First-principles data

Within PBE0-D3(BJ) on r2SCAN+rVV10 geometries, the reaction Sn-O + H2O → Sn-OH + H-O of one molecule with one Sn-O bond in amorphous SnO₂ network (at one 2.22 Å bond picked as typical, with the attacked Sn bonded to 7 O, and the leaving O to 3 Sn at angles of 113° and 139° to the bond) (remark: not checked against measurements; a learned potential made the glass; other bonds change too; the search is unsure in glasses with a metal) is found to have an encounter complex energy relative to the infinitely separated molecule and glass of 0.72 eV.
Within rev-vdW-DF2 on r2SCAN+rVV10 geometries, the reaction Si-Si + HCl → Si-Cl + H-Si of one molecule with one Si-Si bond in a-Si:H with 10 at.% H (H₁₂Si₁₀₈ model) (at one 2.29 Å bond picked for a low transition state, with the attacked Si bonded to 4 Si, and the leaving Si to 4 Si at angles of 62°, 111° and 138° to the bond) (remark: not checked against measurements; a learned potential made the glass; some cells of the glass have a lower form) is found to have an encounter complex energy relative to the infinitely separated molecule and glass of -0.17 eV.
Within rev-vdW-DF2 on r2SCAN+rVV10 geometries, the reaction Ge-S + NH3 → Ge-NH2 + H-S of one molecule with one Ge-S bond in amorphous GeS₂ network (at one 2.42 Å bond picked for a low product, with the attacked Ge bonded to 2 S, and the leaving S to 2 Ge at an angle of 89° to the bond) (remark: not checked against measurements; a learned potential made the glass; includes a lasting rearrangement of the glass) is found to have an encounter complex energy relative to the infinitely separated molecule and glass of -0.48 eV.
The reaction La-O + H2 → La-H + H-O of one molecule with one La-O bond in amorphous La₂Si₂O₇ network (at one 2.53 Å bond picked as typical, with the attacked La bonded to 8 O, and the leaving O to 4 La at angles of 93°, 103° and 111° to the bond) was studied in r2SCAN+rVV10 (remark: not checked against measurements; a learned potential made the glass; other bonds change too; the search is unsure in glasses with a metal; counted from a lower form of the glass), where its encounter complex energy relative to the infinitely separated molecule and glass equals 0.50 eV.
Within rev-vdW-DF2 on r2SCAN+rVV10 geometries, the reaction Si-O + HBr → Si-Br + H-O of one molecule with one Si-O bond in amorphous MgSiO₃ network (at one 1.64 Å bond picked for a low transition state, with the attacked Si bonded to 4 O, and the leaving O to 2 Si and 1 Mg at angles of 124° and 130° to the bond) (remark: not checked against measurements; a learned potential made the glass; other bonds change too; the search is unsure in glasses with a metal) is found to have an encounter complex energy relative to the infinitely separated molecule and glass of 1.22 eV.
The reaction Si-O + CH3OH → Si-OCH3 + H-O of one molecule with one Si-O bond in organosilicate glass (SiCOH) with CH3/Si = 1 (Si₂₂C₂₂O₃₃H₆₆ model) (at one 1.64 Å bond picked for a low transition state, with the attacked Si bonded to 3 O and 1 C, and the leaving O to 2 Si at an angle of 127° to the bond) was studied in rev-vdW-DF2 on r2SCAN+rVV10 geometries (remark: not checked against measurements; the glass is a bond-switching model), where its encounter complex energy relative to the infinitely separated molecule and glass equals -0.56 eV.
The reaction Si-O + HCl → Si-Cl + H-O of one molecule with one Si-O bond in amorphous Hf₂Si₂O₅N₂ network (at one 1.61 Å bond picked for a low transition state, with the attacked Si bonded to 3 O and 1 N, and the leaving O to 2 Si at an angle of 176° to the bond) was studied in PBE0-D3(BJ) on r2SCAN+rVV10 geometries (remark: not checked against measurements; a learned potential made the glass; the search is unsure in glasses with a metal), where its encounter complex energy relative to the infinitely separated molecule and glass equals 0.14 eV.
The reaction Zn-O + H2O → Zn-OH + H-O of one molecule with one Zn-O bond in amorphous ZnSnO₃ network (at one 2.06 Å bond picked as typical, with the attacked Zn bonded to 5 O, and the leaving O to 2 Sn and 2 Zn at angles of 104°, 109° and 110° to the bond) was studied in PBE0-D3(BJ) on r2SCAN+rVV10 geometries (remark: not checked against measurements; a learned potential made the glass; other bonds change too; the search is unsure in glasses with a metal; the energy may include a settling of the glass), where its encounter complex energy relative to the infinitely separated molecule and glass equals 0.99 eV.
The reaction Si-O + CH3OH → Si-OCH3 + H-O of one molecule with one Si-O bond in amorphous Si2N2O (at one 1.63 Å bond picked for a low transition state and for a low product, with the attacked Si bonded to 3 O and 1 N, and the leaving O to 2 Si at an angle of 120° to the bond) was studied in r2SCAN+rVV10 (remark: not checked against measurements; a learned potential made the glass), where its encounter complex energy relative to the infinitely separated molecule and glass equals -0.70 eV.
Within rev-vdW-DF2 on r2SCAN+rVV10 geometries, the reaction Ge-Ge + HF → Ge-F + H-Ge of one molecule with one Ge-Ge bond in amorphous GeSe (at one 2.62 Å bond picked for a low transition state, with the attacked Ge bonded to 2 Se and 2 Ge, and the leaving Ge to 1 Se and 2 Ge at angles of 81° and 101° to the bond) (remark: not checked against measurements; a learned potential made the glass) is found to have an encounter complex energy relative to the infinitely separated molecule and glass of 0.29 eV.
Within PBE0-D3(BJ) on r2SCAN+rVV10 geometries, the reaction Si-Si + NH3 → Si-NH2 + H-Si of one molecule with one Si-Si bond in amorphous SiOₓ with x = 1.75 (modelled as Si40O70) (at one 2.37 Å bond picked for a low transition state, with the attacked Si bonded to 2 O and 2 Si, and the leaving Si to 3 O and 1 Si at angles of 103°, 112° and 117° to the bond) (remark: not checked against measurements; the glass is a bond-switching model) is found to have an encounter complex energy relative to the infinitely separated molecule and glass of -0.45 eV.